Calculated properties

Task: estimate the r2SCAN meta-GGA result for Sc3S2 in R-3m, no. 166.
Answer: density ρ 3.38 g/cc, formation energy with respect to competing phases 8 meV per atom, cohesive energy (E_coh) 5.29 eV/atom and total DOS at the Fermi energy 0.56 per eV per atom

Q: What does r2SCAN meta-GGA give for Y2Ir12Si7 in P-3?
A: The density ρ is 14.16 g/cc, the formation energy with respect to competing phases is -20 meV per atom, the cohesive energy (E_coh) is 6.93 eV/atom and the total DOS at the Fermi energy is 0.23 per eV per atom.

Task: estimate the r2SCAN+U result for Fe6Ti4O15 in P-1.
Answer: density ρ 4.83 g/cc and formation energy with respect to competing phases 5 meV per atom

Q: What does r2SCAN meta-GGA give for YC2O6 in I-42d, no. 122?
A: The density ρ is 3.34 g/cc, the formation energy with respect to competing phases is 128 meV per atom, the cohesive energy (E_coh) is 6.04 eV/atom and the total DOS at the Fermi energy is 0.67 per eV per atom.

Q: What does r2SCAN meta-GGA give for Cd4Te2SeS in I-4, no. 82?
A: The density ρ is 5.48 g/cc, the formation energy with respect to competing phases is 16 meV per atom and the cohesive energy (E_coh) is 2.45 eV/atom.

Task: estimate the r2SCAN meta-GGA result for Sc6S5 in C2/m, no. 12.
Answer: density ρ 3.48 g/cc, formation energy with respect to competing phases 4 meV per atom, cohesive energy (E_coh) 5.47 eV/atom and total DOS at the Fermi energy 0.44 per eV per atom

Experimentally, SnTe (Fm-3m) has a density of 6.48 g/cm³ and a cohesive energy of 568 kJ/mol (heats of formation).
Q: What does r2SCAN+rVV10 give for SnTe in Cmcm?
A: The density ρ is 6.46 g/cc, the formation energy with respect to competing phases is 26 meV per atom and the cohesive energy (E_coh) is 3.24 eV/atom.

Task: estimate the r2SCAN+rVV10 result for TiMg6O8 in Fm-3m, no. 225.
Answer: density ρ 3.60 g/cc, formation energy with respect to competing phases 35 meV per atom and cohesive energy (E_coh) 5.65 eV/atom

Q: What does r2SCAN meta-GGA give for LuFe2 in P63/mmc?
A: The density ρ is 10.06 g/cc, the formation energy with respect to competing phases is 20 meV per atom, the cohesive energy (E_coh) is 4.60 eV/atom and the total DOS at the Fermi energy is 0.97 per eV per atom.

Task: estimate the r2SCAN meta-GGA result for Cu3Ta in Fm-3m, no. 225.
Answer: density ρ 11.86 g/cc, formation energy with respect to competing phases 112 meV per atom, cohesive energy (E_coh) 4.80 eV/atom and total DOS at the Fermi energy 0.34 per eV per atom

Task: estimate the r2SCAN+rVV10 result for SnHgCuAgTe4 in I-4, no. 82.
Answer: density ρ 6.61 g/cc, formation energy with respect to competing phases 10 meV per atom and cohesive energy (E_coh) 2.85 eV/atom

Q: What does r2SCAN+rVV10 give for BiInS3 in P21/m?
A: The density ρ is 5.19 g/cc, the formation energy with respect to competing phases is 78 meV per atom and the cohesive energy (E_coh) is 3.41 eV/atom.

Task: estimate the r2SCAN meta-GGA result for In5La in Cmmm, no. 65.
Answer: density ρ 7.39 g/cc, formation energy with respect to competing phases 48 meV per atom, cohesive energy (E_coh) 3.01 eV/atom and total DOS at the Fermi energy 0.37 per eV per atom

Task: estimate the r2SCAN+rVV10 result for BrOF8P in Pna21, no. 33.
Answer: density ρ 3.21 g/cc, formation energy with respect to competing phases 18 meV per atom and cohesive energy (E_coh) 3.24 eV/atom

Q: What does r2SCAN+rVV10 give for TaZrSe4 in P2/m, no. 10?
A: The density ρ is 6.88 g/cc, the formation energy with respect to competing phases is 38 meV per atom, the cohesive energy (E_coh) is 5.40 eV/atom and the total DOS at the Fermi energy is 0.35 per eV per atom.

Task: estimate the r2SCAN meta-GGA result for CaBa2B6O12 in R-3, no. 148.
Answer: density ρ 3.63 g/cc, formation energy with respect to competing phases -4 meV per atom and cohesive energy (E_coh) 6.60 eV/atom

In the lab, As4S4 (P21/c) shows a density of 3.5 g/cm³.
Q: What does r2SCAN+D4 give for arsenic monosulfide (As4S4) in C2/c, no. 15?
A: The density ρ is 3.50 g/cc and the formation energy with respect to competing phases is -7 meV per atom.

Q: What does r2SCAN meta-GGA give for Al3Fe2Mn in Pmmm, no. 47?
A: The density ρ is 5.21 g/cc, the formation energy with respect to competing phases is 29 meV per atom, the cohesive energy (E_coh) is 4.14 eV/atom and the total DOS at the Fermi energy is 0.44 per eV per atom.

Task: estimate the r2SCAN meta-GGA result for Ca2PdSi in P21/m.
Answer: density ρ 3.61 g/cc, formation energy with respect to competing phases 51 meV per atom, cohesive energy (E_coh) 3.91 eV/atom and total DOS at the Fermi energy 0.28 per eV per atom

Task: estimate the r2SCAN meta-GGA result for stannite SnBeCu2Se4 in I-42m, no. 121.
Answer: density ρ 5.51 g/cc, formation energy with respect to competing phases 31 meV per atom, cohesive energy (E_coh) 3.59 eV/atom and total DOS at the Fermi energy 0.02 per eV per atom

Q: What does r2SCAN meta-GGA give for Ta2BaNa2O7 in I4/mmm, no. 139?
A: The density ρ is 6.66 g/cc, the formation energy with respect to competing phases is 27 meV per atom and the cohesive energy (E_coh) is 6.27 eV/atom.

Q: What does r2SCAN+U give for Sn2CoO5 in Cmcm, no. 63?
A: The density ρ is 5.98 g/cc.

Q: What does r2SCAN meta-GGA give for Ir2Y2Ge in C2/c, no. 15?
A: The density ρ is 10.49 g/cc, the formation energy with respect to competing phases is 5 meV per atom, the cohesive energy (E_coh) is 6.22 eV/atom and the total DOS at the Fermi energy is 0.66 per eV per atom.

Task: estimate the r2SCAN meta-GGA result for wurtzite-derived Zn2PN3.
Answer: density ρ 5.40 g/cc and cohesive energy (E_coh) 4.00 eV/atom